| crystal | functional | remark | result |
|---|---|---|---|
| one Ru atom on free-standing monolayer 1H-MoS2 with two S vacancies, one in each face and as close as they can be | rev-vdW-DF2 on r2SCAN+rVV10 geometries | not checked against measurements | cross-layer diffusion barrier starting at the landing site 2.44 eV |
| one iridium atom on an unsupported 1T-phase HfSe2 monolayer with one selenium vacancy on the upper side | HSE06+rVV10 on r2SCAN+rVV10 geometries | not checked against measurements; may not be converged; leaving the opening costs more | through-layer migration barrier for an atom landing on the upper face, relative to its landing site 1.34 eV; energy barrier for penetration through the sheet from below, measured from the landing site 1.07 eV |
| single Na adatom on suspended graphene with a tetravacancy made by removing one C atom and its three neighbours, each of its 6 edge atoms terminated by one H | HSE06+rVV10 on r2SCAN+rVV10 geometries | not checked against measurements | cross-layer diffusion barrier starting at the landing site 0.73 eV |
| one Sn atom on free-standing monolayer 1H-WSe2 with two neighbouring Se vacancies in the upper face | r2SCAN+rVV10 | not checked against measurements | through-layer migration barrier for an atom landing on the upper face, relative to its landing site 5.01 eV; energy barrier for penetration through the sheet from below, measured from the landing site 2.85 eV |